First-principles data

an orthorhombic GdScO₃(001)/orthorhombic BaTiO₃(010) heterostructure was studied in r2SCAN+rVV10 with HSE06 band edges (remark: 4f levels left out), where its barrier height for holes going from GdScO₃ to BaTiO₃ equals 0.528 eV and its barrier height for electrons going from BaTiO₃ to GdScO₃ equals 3.30 eV.

Within HSE06 + spin-orbit coupling, In0.625Ga0.375Sb/In0.4375Al0.375Ga0.1875Sb on In0.25Al0.75Sb(001) is found to have a barrier height for electrons going from In₀.₆₂₅Ga₀.₃₇₅Sb to In₀.₄₃₇₅Al₀.₃₇₅Ga₀.₁₈₇₅Sb of 0.424 eV, a barrier height for holes going from In₀.₆₂₅Ga₀.₃₇₅Sb to In₀.₄₃₇₅Al₀.₃₇₅Ga₀.₁₈₇₅Sb of 0.209 eV, a calculated band gap E_g of In₀.₆₂₅Ga₀.₃₇₅Sb of 0.177 eV and a calculated band gap E_g of In₀.₄₃₇₅Al₀.₃₇₅Ga₀.₁₈₇₅Sb of 0.811 eV.

a film of cubic Fe(110) on orthorhombic YScO₃(001) was studied in r2SCAN+rVV10 (remark: this method failed a lab check: work of separation), where its ideal work of separation equals 1.95 J m-2.

Within r2SCAN+rVV10 with HSE06 band edges, I-42d SiO2(101) on Fd-3m Si(111) is found to have a barrier height for holes going from SiO₂ to Si of -4.17 eV and a barrier height for electrons going from Si to SiO₂ of 2.54 eV. When the interface of SiO2 with Si is measured, the valence band offset is 4.7 eV (Si's edge is the higher, thermal oxide film on silicon) and the conduction band offset is 3.15 eV (SiO2's edge is the higher, approximate, intrinsic barrier height).

a film of trigonal MgCl₂(0001) on orthorhombic Ag₃PS₄(010) was studied in r2SCAN+rVV10, where its ideal work of separation equals 0.197 J m-2, its shortest film–substrate distance equals 3.48 angstrom and its dipole potential step across the interface equals -0.156 eV.

a film of orthorhombic Ni₂Si(100) on cubic Li₃Sb(100) was studied in r2SCAN+rVV10, where its shortest film–substrate distance equals 2.34 angstrom and its dipole potential step across the interface equals 1.99 eV.

RhSi on InAs(110) was studied in r2SCAN, where its areal energy density of the interface equals 1.21 J m-2.

Pm-3m KTaO3(110) on Fm-3m HfO2(110) was studied in r2SCAN+rVV10, where its ideal work of separation equals 1.94 J m-2, its shortest film–substrate distance equals 1.91 angstrom and its dipole potential step across the interface equals 0.408 eV.

Within r2SCAN+rVV10, Pmmn Cu3Ge(100) on Fm-3m Cu(111) is found to have an ideal work of separation of 2.99 J m-2, a shortest film–substrate distance of 2.54 angstrom and a ΔΦ (Cu₃Ge relative to Cu) of -0.0924 eV.

Pt3Ni on amorphous Al2O3 was studied in r2SCAN with HSE06 band edges (remark: a learned potential made the glass; doubtful), where its p-type barrier height equals 3.26 eV.

Within r2SCAN+rVV10, the ZnWO₄(010)–Rh(111) interface is found to have an interfacial distance of 2.00 angstrom.

a cubic Fe(110)/HfO₂(110) [Pca2₁] Schottky contact was studied in r2SCAN+rVV10 with HSE06 band edges (remark: this method failed a lab check: a barrier's change between two metals on one substrate), where its n-type barrier height equals 2.19 eV and its p-type barrier height equals 3.85 eV.

Within r2SCAN, InPt₂Sn (112̄0) in No. 187 is found to have a work function Φ of 4.55 eV.

Within r2SCAN+rVV10, P-62m Pd2Si(10-10) on Fm-3m CdO(100) (remark: this method failed a lab check: work of separation) is found to have an ideal work of separation of 2.22 J m-2.

Within r2SCAN+rVV10, Fm-3m NaCl(100) on Fm-3m CaF2(110), fit 2 is found to have an ideal work of separation of 0.334 J m-2, a shortest film–substrate distance of 2.33 angstrom and a dipole potential step across the interface of 0.556 eV.

a film of cubic TiN(100) on cubic NbO(100) was studied in r2SCAN+rVV10, where its ideal work of separation equals 4.14 J m-2, its shortest film–substrate distance equals 2.16 angstrom and its ΔΦ (TiN relative to NbO) equals -0.581 eV.

Within r2SCAN, NaMgZnAlS4 in I-4 is found to have a magnetic moment per atom of 0.00 μ_B/atom.

Fm-3m KF(100) on F-43m BeSe(100), fit 2 was studied in r2SCAN+rVV10, where its ideal work of separation equals 1.01 J m-2, its shortest film–substrate distance equals 1.56 angstrom and its dipole potential step across the interface equals -3.71 eV.

Within r2SCAN+rVV10, a film of cubic TiRu(100) on cubic BaSnO₃(100), fit 2 (remark: this method failed a lab check: work of separation) is found to have an ideal work of separation of 3.70 J m-2.

Within r2SCAN, AlOZr₃ in No. 221 is found to have a G of 5 GPa and a Young's modulus of elasticity of 16 GPa.

rhombohedral BaO₃Ti was studied in r2SCAN, where its magnetic moment per atom equals 0.00 μ_B/atom.

Within r2SCAN+rVV10, a film of cubic Ir(111) on tetragonal HfO₂(101) is found to have a shortest film–substrate distance of 2.09 angstrom and a dipole potential step across the interface of 0.522 eV.

Fm-3m NiSi2(111) on Fd-3m C(111), fit 2 was studied in r2SCAN+rVV10, where its shortest film–substrate distance equals 1.92 angstrom.

Within r2SCAN+rVV10, a film of rhombohedral Bi(011̄2) on cubic BaSnO₃(100) (remark: this method failed a lab check: work of separation) is found to have an ideal work of separation of 0.705 J m-2.